Calculated properties

Crystal & Space group & System & Theory & Remark & Electron affinity [eV] & experiment \\
\hline
MgGeN2 (magnesium germanium nitride) & R3m & (11-20) surface, 9.6 Å slab & HSE06@PBE & - & 3.8 & - \\
TiSiN2O & Cc & (010) surface, 8.7 Å slab & HSEsol & - & 3.0 & - \\
HfS2 (hafnium disulfide) & - & nanosheet & DFT-PBEsol & - & 5.2 & - \\
ordered GaP0.5Sb0.5 & Pmn2_1 & (100) surface, 8.3 Å slab & DFT-PBE & - & 3.8 & - \\
ordered Cd0.2Zn0.8Se & I-4m2 & (100) surface, 6.2 Å slab & DFT-PBEsol & - & 3.9 & - \\
alpha-tin monoxide & - & nanosheet, 4-layer & rev-vdW-DF2 & - & 3.9 & SnO (P4/nmm): electron affinity = 3.8 eV (printed film about 4 nm thick, UPS) \\
CdZnSSe & P3m1 & (11-20) surface, 4.1 Å slab & DFT-PBE & - & 3.6 & - \\
PtS2 (platinum disulfide) & P-3m1 & nanosheet, 4-layer & rVV10 & - & 5.0 & - \\
wurtzite zinc telluride & - & (11-20) surface, 4.4 Å slab & DFT-HSE06 & - & 2.7 & ZnTe (zincblende, F-43m): electron affinity = 3.53 eV (300 K) \\
Cu2InGaO4 & P-3m1 & (10-10) surface, 10.9 Å film & revPBE+D3(BJ) & - & 4.4 & - \\
Ga4GeS8 & C2/m & (110) surface, 7.0 Å slab & DFT-r2SCAN & doubtful: the cells may differ in a second way, such as a distortion that only some of them made, so their differences needn't come from the stated change & 4.5 & - \\
Ge3C & P3m1 & (11-20) surface, 7.2 Å film & DFT-r2SCAN & - & 4.4 & - \\
CdTe (cadmium telluride) & - & (110)-oriented film, ≈9 Å thick, Te → Se substitution at the outermost Te sites & DFT-PBE & - & 4.4 & - \\
wurtzite aluminum nitride & P6_3mc & (11-20) surface, 4.7 Å slab & DFT-PBE & - & 3.3 & AlN (wurtzite, P63mc): electron affinity = 1.9 eV (298 K) \\
Sn2Pt2Se7S & - & nanosheet & DFT-r2SCAN & doubtful & 4.8 & - \\
GeAsSe & Pnna & sheet, 1 layer & DFT (LDA) & - & 4.1 & - \\
Bi2Sb4Se6Te3 & C2/m & nanosheet, 2-layer & r2SCAN+D4 & - & 4.6 & - \\
InN & F-43m & (110) surface, 7.1 Å film & DFT (LDA) & - & 5.0 & InN (P63mc): electron affinity = 5.8 eV \\
GeSc2SeTe3 & Imm2 & (100) surface, 14.5 Å slab & DFT-PBE & - & 4.2 & - \\
SnPtSSe3 & C2/m & sheet, 2 layers & HSE06@PBE & - & 4.8 & - \\
GeBi2Te4 & R-3m & nanosheet, 2-layer & rev-vdW-DF2 & - & 4.4 & - \\
MgO (magnesium oxide) & P4_2/mnm & (100) surface, 13.9 Å slab & HSE06@PBE & - & 2.3 & MgO (Fm-3m): electron affinity = 1 eV \\
ScAlO3 (scandium aluminate) & C2/m & (100) surface, 12.5 Å slab & DFT-PBEsol & - & 2.4 & - \\
wurtzite gallium antimonide & P6_3mc & (11-20) surface, 8.6 Å slab & DFT (LDA) & - & 4.1 & GaSb (zinc blende, F-43m): electron affinity = 4.06 eV \\